Simulation summary

formula	symmetry	system	method	remark	result
β-Si<sub>3</sub>N<sub>4</sub>	-	v<sub>N</sub> center, N site with Si coordination number 3 and average bond distance 1.73 Å, supercell moment 0 μB for charge +3, 1 μB for charge +2	hybrid DFT (HSE06)	one charge is never the lowest (negative U); such values missed their lab check	E<sub>rel</sub> (q = +3, from the q = +2 geometry) 1.77 eV; S (q = +3, from the q = +2 geometry) 57; 1D effective phonon energy ħΩ, charge +3, +3/+2 CCD 28 meV; E<sub>rel</sub> (q = +2, from the q = +3 geometry) 2.05 eV; S (q = +2, from the q = +3 geometry) 53; 1D effective phonon energy ħΩ, charge +2, +3/+2 CCD 36 meV
monoclinic HfO<sub>2</sub>	No. 14	Ta<sub>i</sub> center, μ<sub>tot</sub>(q = 0) = 1 μB, μ<sub>tot</sub>(q = -1) = 0 μB	hybrid DFT (HSE06)	such values missed their lab check	E<sub>rel</sub> (q = 0, from the q = -1 geometry) 0.63 eV; S (q = 0, from the q = -1 geometry) 17; 1D effective phonon energy ħΩ, charge 0, 0/-1 CCD 26 meV; E<sub>rel</sub> (q = -1, from the q = 0 geometry) 0.61 eV; S (q = -1, from the q = 0 geometry) 16; 1D effective phonon energy ħΩ, charge -1, 0/-1 CCD 25 meV
GaN	-	Ru<sub>Ga</sub> center, μ<sub>tot</sub>(q = +1) = 0 μB, μ<sub>tot</sub>(q = 0) = 1 μB	DFT (r2SCAN)	such values missed their lab check	E<sub>rel</sub> (q = +1, from the q = 0 geometry) 0.59 eV; S (q = +1, from the q = 0 geometry) 12; 1D effective phonon energy ħΩ, charge +1, +1/0 CCD 41 meV; E<sub>rel</sub> (q = 0, from the q = +1 geometry) 0.55 eV; S (q = 0, from the q = +1 geometry) 12; 1D effective phonon energy ħΩ, charge 0, +1/0 CCD 40 meV
Si	-	Pd<sub>Si</sub>-H<sub>i</sub> pair, μ<sub>tot</sub>(q = +1) = 0 μB, μ<sub>tot</sub>(q = 0) = 1 μB	hybrid DFT (HSE06)	such values missed their lab check	E<sub>rel</sub> (q = +1, from the q = 0 geometry) 0.13 eV; S (q = +1, from the q = 0 geometry) 7.2; 1D effective phonon energy ħΩ, charge +1, +1/0 CCD 18 meV; E<sub>rel</sub> (q = 0, from the q = +1 geometry) 0.11 eV; S (q = 0, from the q = +1 geometry) 6.8; 1D effective phonon energy ħΩ, charge 0, +1/0 CCD 16 meV
4H-SiC	P63mc	Se on C's site, on the hexagonal site of C, net spin 1 μB at charge +1 and 0 μB at charge 0	HISS	such values missed their lab check	E<sub>rel</sub> (q = +1, from the q = 0 geometry) 0.66 eV; S (q = +1, from the q = 0 geometry) 11; 1D effective phonon energy ħΩ, charge +1, +1/0 CCD 56 meV; E<sub>rel</sub> (q = 0, from the q = +1 geometry) 0.44 eV; S (q = 0, from the q = +1 geometry) 6.9; 1D effective phonon energy ħΩ, charge 0, +1/0 CCD 57 meV
m-ZrO<sub>2</sub>	-	Rh<sub>Zr</sub> center, μ<sub>tot</sub>(q = -1) = 0 μB, μ<sub>tot</sub>(q = -2) = 1 μB	HISS	one charge is never the lowest (negative U); such values missed their lab check	E<sub>rel</sub> (q = -1, from the q = -2 geometry) 1.50 eV; S (q = -1, from the q = -2 geometry) 29; 1D effective phonon energy ħΩ, charge -1, -1/-2 CCD 47 meV; E<sub>rel</sub> (q = -2, from the q = -1 geometry) 1.40 eV; S (q = -2, from the q = -1 geometry) 31; 1D effective phonon energy ħΩ, charge -2, -1/-2 CCD 40 meV
α-quartz SiO<sub>2</sub>	-	Cd<sub>Si</sub> center, μ<sub>tot</sub>(q = -1) = 1 μB, μ<sub>tot</sub>(q = -2) = 0 μB	hybrid DFT (HSE06)	such values missed their lab check	E<sub>rel</sub> (q = -1, from the q = -2 geometry) 0.81 eV; S (q = -1, from the q = -2 geometry) 32; 1D effective phonon energy ħΩ, charge -1, -1/-2 CCD 16 meV; E<sub>rel</sub> (q = -2, from the q = -1 geometry) 1.69 eV; S (q = -2, from the q = -1 geometry) 67; 1D effective phonon energy ħΩ, charge -2, -1/-2 CCD 21 meV
sapphire (Al<sub>2</sub>O<sub>3</sub>)	-	Br<sub>O</sub> center, μ<sub>tot</sub>(q = +5) = 0 μB, μ<sub>tot</sub>(q = +4) = 1 μB	hybrid DFT (HSE06)	it has rearranged away from the named sites; one charge is never the lowest (negative U); an unsure charge correction; such values missed their lab check	E<sub>rel</sub> (q = +5, from the q = +4 geometry) 2.16 eV; S (q = +5, from the q = +4 geometry) 41; 1D effective phonon energy ħΩ, charge +5, +5/+4 CCD 47 meV; E<sub>rel</sub> (q = +4, from the q = +5 geometry) 2.22 eV; S (q = +4, from the q = +5 geometry) 56; 1D effective phonon energy ħΩ, charge +4, +5/+4 CCD 35 meV
β-Ga<sub>2</sub>O<sub>3</sub>	No. 12	Li<sub>Ga</sub> center, Ga site in a shell of 4 O, mean radius 1.84 Å, charge states -1 and -2 with net moments of 1 μB and 0 μB respectively, the -2 state being metastable	hybrid DFT (HSE06)	such values missed their lab check	E<sub>rel</sub> (q = -1, from the q = -2 geometry) 1.04 eV; S (q = -1, from the q = -2 geometry) 24; 1D effective phonon energy ħΩ, charge -1, -1/-2 CCD 37 meV; E<sub>rel</sub> (q = -2, from the q = -1 geometry) 1.38 eV; S (q = -2, from the q = -1 geometry) 30; 1D effective phonon energy ħΩ, charge -2, -1/-2 CCD 42 meV